DFT results

rev-vdW-DF2 predicts that OBO adsorbed on Ru(10-15) has a nearest surface Ru distance from adsorbate O of 2.06 Å, a nearest surface Ru distance from adsorbate B of 2.42 Å and a d_max(O-B) within the adsorbate of 1.39 Å.
DFT (r2SCAN) gives a Zn atom (bonded to 4 O; 3.54 Å from the defect) at an O vacancy holding one H (charge -1; as H on metal; the missing O was bonded to 1 In, 1 Ga and 2 Zn; nearest metals Zn at 2.0 Å, Ga at 2.0 Å, In at 2.1 Å, Zn at 2.3 Å and Zn at 3.4 Å) in non-crystalline In–Ga–Zn oxide with [In]:[Ga]:[Zn] = 1:1:2 (remark: not checked against measurements; a learned potential made the glass; it may ionize in a larger cell; metals trap two of the electrons, and in HSE06 such forms are almost never as stable as charge +1; without the cell's charged background, about 0.2 eV higher per unit of positive charge; with the core hole its sign may differ) an initial-state contribution to the Zn 1s binding energy shift from the average over Zn atoms in the defect-free film of 0.05 eV and an initial-state chemical shift of the Zn 1s XPS binding energy from the same atom's defect-free value of 0.35 eV.